Simulation summary

a-Si0.45N0.55 (3.016 g/cc); r2SCAN (remark: a learned potential made the glass); static dielectric constant: 9.22
amorphous Al51La37Ba12 oxynitride with 32% N; r²SCAN+rVV10 (remark: a learned potential made the glass); density: 4.873 g/cm³; Young's modulus: 91.2 GPa; mean coordination of the cations: 5.17; mean bond length: 2.284 Å; formation energy: -2.71 eV/atom
a-Te61Ge21Ga18; r²SCAN with HSE06's shift (remark: a learned potential made the glass; this method failed a lab check: Tauc gap, between like materials); calculated Tauc gap: 0.622 eV
a-In0.6Ga0.4O1.5; r²SCAN+rVV10 (remark: a learned potential made the glass); density: 6.334 g/cm³; Young's modulus: 116 GPa; mean coordination of the cations: 5.26; mean bond length: 2.065 Å; formation energy: -1.87 eV/atom
a-Ta2O5-TeO2 (26.6 mol% Ta2O5, balance TeO2); r²SCAN with HSE06's shift (remark: a learned potential made the glass); calculated Tauc gap: 3.89 eV; refractive index at 633 nm: 2.140
a-HfO2-TiO2-ZrO2-SiO2 (20 mol% TiO2, 8 mol% ZrO2 and 6 mol% SiO2, balance HfO2); r²SCAN+rVV10 (remark: a learned potential made the glass); density: 7.771 g/cm³; Young's modulus: 141 GPa; mean coordination of the cations: 6.24; mean bond length: 2.064 Å; formation energy: -3.59 eV/atom
a-SnO2-In2O3-SiO2-Ga2O3 (29.9 mol% SiO2, 16.2 mol% In2O3 and 3.6 mol% Ga2O3, balance SnO2); r²SCAN+rVV10 (remark: a learned potential made the glass); density: 5.572 g/cm³; Young's modulus: 103 GPa; mean coordination of the cations: 5.26; mean bond length: 2.001 Å; formation energy: -2.06 eV/atom
amorphous In76W14Zn10 oxide; r²SCAN with HSE06's shift (remark: a learned potential made the glass); calculated Tauc gap: 2.95 eV; refractive index at 633 nm: 2.109
a-Se41Te25Ge24Si10; r²SCAN with HSE06's shift (remark: a learned potential made the glass; this method failed a lab check: Tauc gap, between like materials); calculated Tauc gap: 0.934 eV
a-Si0.6Ca0.32Y0.08O0.7N0.62; r2SCAN (remark: a learned potential made the glass); static dielectric constant: 10.5
a-La2O3-Al2O3 (25 mol% Al2O3, balance La2O3); r²SCAN+rVV10 (remark: a learned potential made the glass); density: 5.690 g/cm³; Young's modulus: 81.2 GPa; mean coordination of the cations: 5.95; mean bond length: 2.349 Å; formation energy: -3.59 eV/atom
Co63B22Mo15 amorphous alloy; r2SCAN (remark: a learned potential made the glass); density: 8.643 g/cm³; mean coordination: 12.0; mean bond length: 2.449 Å; formation energy: 0.0541 eV/atom
amorphous Al56B37Si7 oxide; r2SCAN (remark: a learned potential made the glass); static dielectric constant: 6.07
a-Hf0.79Ti0.21O2; r2SCAN (remark: a learned potential made the glass); static dielectric constant: 20.4
amorphous As21In17Ag5Se57; r2SCAN (remark: a learned potential made the glass); static dielectric constant: 16.8
a-Si0.71B0.29O0.55N0.87; r²SCAN+rVV10 (remark: a learned potential made the glass); density: 2.622 g/cm³; Young's modulus: 163 GPa; mean coordination of the cations: 3.71; mean bond length: 1.642 Å; formation energy: -1.63 eV/atom